[PET-OMAD-S (machine-learned potential)] TaNb2W3C5 (Cm): transverse speed of sound in a polycrystal = 3.519 km/s, elastic Debye temperature = 521.1 K
[SevenNet-l3i5+D3(BJ) (machine-learned potential)] In3GaN4 (P-43m): transverse speed of sound in a polycrystal = 2.891 km/s, elastic Debye temperature = 394.4 K
[MACE-MPA-0 (machine-learned potential)] Ca4SnPbO8 (P2/m): transverse speed of sound in a polycrystal = 3.255 km/s, elastic Debye temperature = 449.2 K
[PET-OMAD-S (machine-learned potential)] Ta2VNb3C6 (C2/m): transverse speed of sound in a polycrystal = 3.946 km/s, elastic Debye temperature = 593.9 K
[PET-OMat-S (machine-learned potential)] Cs3V2CrF12 (Amm2): transverse speed of sound in a polycrystal = 2.007 km/s, elastic Debye temperature = 249.9 K
[EAM (force field)] Fe6CoPtPd2Ni2 (Cm): transverse speed of sound in a polycrystal = 2.123 km/s, elastic Debye temperature = 308.7 K
[Stillinger-Weber (force field)] Cd6Se2STe3 (P31m): transverse speed of sound in a polycrystal = 2.091 km/s, elastic Debye temperature = 222.7 K
[DFT-PBEsol] Nb2WMo (Cmmm): transverse speed of sound in a polycrystal = 2.747 km/s, elastic Debye temperature = 361.5 K
[DFT-PBE] Hg2ZnTeS2 (Imm2): transverse speed of sound in a polycrystal = 1.650 km/s, elastic Debye temperature = 182.5 K
[PET-OMat-S (machine-learned potential)] IrPtRh4Co6 (P1): transverse speed of sound in a polycrystal = 2.763 km/s, elastic Debye temperature = 389.9 K
[DFT-PBE] Al4MgZnO8 (F-43m): transverse speed of sound in a polycrystal = 5.015 km/s, elastic Debye temperature = 778.1 K
[DFT-r2SCAN] zinc-blende SnGe: transverse speed of sound in a polycrystal = 2.545 km/s, elastic Debye temperature = 273.9 K